First-principles data

When the reaction [C6H7N]* + HfCl4 → [C6H7N]·HfCl4 at a full inhibitor layer of aniline (bound by aniline → aniline*; 0.9 per nm²) on a-Al2O3 surface covered with fluorine at 7.2 atoms/nm² (1.11 nm² supercell) is calculated with rev-vdW-DF2//r2SCAN+rVV10 (remark: not checked against measurements; one patch of a glass that a learned potential made; the slab has a lower form), the energy of the separated products relative to the separated reactants is 1.12 eV.

We ran rev-vdW-DF2//r2SCAN+rVV10 on the reaction C6H9* + H2O → hexyne + OH* at a full inhibitor layer of 3-hexyne (bound by hexyne → C6H9* + ½ H2; 3.0 per nm²) on bare (111) face of platinum (1.67 nm² supercell) (remark: r2SCAN+rVV10 missed its lab check on layers' densities and losses) and found that its ΔE‡ (from the adsorbed state) is 1.76 eV, its TS energy relative to separated reactants is 1.53 eV, its energy change of reaction from isolated reactants to adsorbed products is 0.54 eV, its energy of the separated products relative to the separated reactants is 2.28 eV and its product desorption energy is 1.74 eV.

We ran transition-state theory on rev-vdW-DF2//r2SCAN+rVV10 on the reaction Si(OH)(OtBu)3 → C12H27O4Si* + H* (by O-H scission; Si(OH)(OtBu)3 = tris(tert-butoxy)(hydroxy)silane) at a full inhibitor layer of butanethiol (bound by BuSH → C4H9S* + ½ H2; 6.1 per nm²), less one molecule per cell, on bare (111) face of copper (A = 1.48 nm², P = 10 Pa) (remark: not checked against measurements; a surface atom is drawn up, over an unknown barrier; from a constrained structure, not a true saddle; the final products' energy is unknown; the inhibitors move aside, over an unknown barrier; with estimated vibrations) and found that its log10 of the site-normalised net rate (s⁻¹) at 150 °C, parallel reactions not considered is -31.9, its log10 of the site-normalised net rate (s⁻¹) at 250 °C, parallel reactions not considered is -26.2 and its log10 of the site-normalised net rate (s⁻¹) at 350 °C, parallel reactions not considered is -22.2.

When tricarbonyl(trimethylenemethane)ruthenium adsorbed on OCH3-functionalized α-cristobalite SiO2(101) (4.9 groups nm⁻²) (1.63 nm² supercell) is calculated with transition-state theory on HSE06-D3(BJ)//r2SCAN+rVV10 (remark: not checked against measurements), the Arrhenius desorption activation energy of the intact molecule at 250 °C is 0.40 eV, the log10 of the molecular desorption rate constant in s⁻¹ at 150 °C is 12.0 and the log10 of the molecular desorption rate constant in s⁻¹ at 250 °C is 13.0.

When the reaction O-H* + Ru(EtCp)2 → O-Ru(EtCp)* + EtCpH (Ru(EtCp)2 = bis(ethylcyclopentadienyl)ruthenium) at a full inhibitor layer of butanethiol (bound by BuSH + OH* → C4H9S* + H2O; 4.1 per nm²), less one molecule per cell, on a-MoO3 with 4.1 OH/nm² (Mo native oxide model) (A = 1.46 nm², P = 10 Pa) is calculated with transition-state theory on optB88-vdW//r2SCAN+rVV10 (remark: not checked against measurements; a spectator ligand has slipped on or left its metal; from a constrained structure, not a true saddle; its electronic state is in doubt; one patch of a glass that a learned potential made; other bonds change too; with estimated vibrations), the log10 of the site-normalised net rate (s⁻¹) at 150 °C, parallel reactions not considered is -10.6, the log10 of the site-normalised net rate (s⁻¹) at 250 °C, parallel reactions not considered is -7.9 and the log10 of the site-normalised net rate (s⁻¹) at 350 °C, parallel reactions not considered is -6.8.

We ran transition-state theory on optB88-vdW//r2SCAN+rVV10 on the reaction [C5H14NSi]* + HfCl4 → Cl* + [C5H14NSi]HfCl3* at a full inhibitor layer of (dimethylamino)trimethylsilane (bound by SiMe3(NMe2) → SiC5H14N* + ½ H2; 2.0 per nm²) on bare (111) face of rhodium (A = 0.99 nm², P = 10 Pa) (remark: not checked against measurements; its electronic state is in doubt; r2SCAN+rVV10's magnetism here may be an artefact; the product can fall back, so it assumes a further step that takes 1 s; with estimated vibrations) and found that its log10 of the site-normalised net rate (s⁻¹) at 150 °C, parallel reactions not considered is -13.8, its log10 of the site-normalised net rate (s⁻¹) at 250 °C, parallel reactions not considered is -13.6 and its log10 of the site-normalised net rate (s⁻¹) at 350 °C, parallel reactions not considered is -13.5.

When the reaction C4H12NSi* → CH3* + C3H9NSi* at a full inhibitor layer of bis(dimethylamino)dimethylsilane (bound by SiMe2(NMe2)2 → SiC4H12N* + C2H6N*; 1.3 per nm²) on bare (110) face of tungsten (1.48 nm² supercell) is calculated with transition-state theory on r2SCAN+rVV10 (remark: this method missed its lab check on layers' densities and losses; faster ways of decomposing weren't searched; the product can fall back, so it assumes a further step that takes 1 s; the products may lie far above their lowest places; with estimated vibrations), the log10 of the site-normalised net rate (s⁻¹) at 150 °C, parallel reactions not considered is -5.6, the log10 of the site-normalised net rate (s⁻¹) at 250 °C, parallel reactions not considered is -4.7, the log10 of the site-normalised net rate (s⁻¹) at 350 °C, parallel reactions not considered is -4.0 and the log10 of the site-normalised net rate (s⁻¹) at 450 °C, parallel reactions not considered is -3.5.

We ran transition-state theory on r2SCAN+rVV10 on bis(cyclopentadienyl)dimethylhafnium adsorbed on a full inhibitor layer of aniline (bound by aniline → C6H6N* + ½ H2; 1.9 per nm²) on bare (0001) face of ruthenium (A = 1.57 nm², P = 10 Pa) (remark: not checked against measurements; with estimated vibrations) and found that its log10 of the equilibrium fractional coverage by the intact molecule at 250 °C, ignoring reactions is -5.8.

When the reaction O-H* + Hf(NMe2)4 → O-Hf(NMe2)3* + HNMe2 (Hf(NMe2)4 = tetrakis(dimethylamido)hafnium) at a full inhibitor layer of 1-hexyne (bound by BuCCH + OH* → C6H9* + H2O; 5.0 per nm²), less one molecule per cell, on amorphous HfO2 with 6.7 OH per nm² (1.19 nm² cell) is calculated with r2SCAN+rVV10 (remark: not checked against measurements; a surface atom is drawn up, over an unknown barrier; an unconfirmed saddle; one patch of a glass that a learned potential made), the TS energy relative to separated reactants is 0.77 eV, the ΔE‡ (from the adsorbed state) is 1.60 eV and the shift of the transition-state energy by the inhibitor, inhibited less uninhibited surface, each at its best site is 2.83 eV.

We ran optB88-vdW//r2SCAN+rVV10 on the reaction Ru(C5H5)(CO)2* + H2 → RuH(C5H5)(CO)2* + H* (with that H on an atom that held the fragment, and then RuC7H6O2 leaves to the gas) on amorphous WO3 with 4.1 OH per nm² (a model of tungsten's native oxide), carrying the product of O-H* + RuCpEt(CO)2 → O-Ru(C5H5)(CO)2* + C2H6 (1.46 nm² supercell) (remark: not checked against measurements; one patch of a glass that a learned potential made; the precursor's own reaction is doubtful) and found that its ΔE‡ (from the adsorbed state) is 1.16 eV, its TS energy relative to separated reactants is 1.04 eV, its adsorbed-product state energy with respect to the isolated reactants (with annealing of the surface) is -0.12 eV, its reaction energy from the separated reactants to the separated products, with the surface annealed is 0.88 eV and its product desorption energy is 1.00 eV.

We ran HSE06-D3(BJ)//r2SCAN+rVV10 on the reaction Si-H* + Hf(NEtMe)4 → Si-NEtMe* + HfH(NEtMe)3 (Hf(NEtMe)4 = tetrakis(ethylmethylamido)hafnium) on hydrogen-passivated Si0.5Ge0.5(100)-(2×1) surface with a single H on every dimer atom (1.22 nm² supercell) (remark: r2SCAN+rVV10 missed its lab check on barriers; a lower path may exist; crowded by its periodic images; one random arrangement of the alloy) and found that its ΔE‡ (from the adsorbed state) is 0.92 eV and its TS energy relative to separated reactants is -0.10 eV.

When the reaction 4 PC8H18O3* → P2C16H34O5* + PC8H19O3* + PC8H17O3* + H2O* at a full inhibitor layer of octylphosphonic acid (bound by OctPO3H2 → PC8H18O3* + ½ H2; 5.0 per nm²) on bare TiN(100) surface (1.78 nm² supercell) is calculated with r2SCAN+rVV10 (remark: other bonds change too; the saddle may be that of another motion), the dTS(P–O) of the bond cleaved in the reaction is 2.91 Å, the TS imaginary frequency (lower bound) is 89 cm^-1 and the ZPE correction to the barrier is -0.04 eV.